PBE predicts that trigonal SnGe₄Si [P3m1, No. 156] has a DOS within ~0.4 eV of E_F of 0.063 states/eV per atom.

LDA predicts that a neutral missing sulfur atom (site 8 of 8) in trigonal niobium tungsten molybdenum sulfide NbW₂MoS₈ [P3m1, No. 156] (36-atom simulation cell) (remark: doubtful) has a DOS within ~0.4 eV of E_F of 0.242 states/eV per atom.

PBE gives a neutral La-on-Y antisite (next to 12 Al and 4 Y) in LaY3Al8 [P-4m2] (24-atom cell) a DOS within ~0.4 eV of E_F of 0.536 states/eV per atom.

LDA predicts that orthorhombic Pt₂GeSi [Pmc2₁, No. 26] (with +1% equibiaxial strain parallel to (001) in the ordered crystal's frame) has a DOS within ~0.4 eV of E_F of 0.264 states/eV per atom.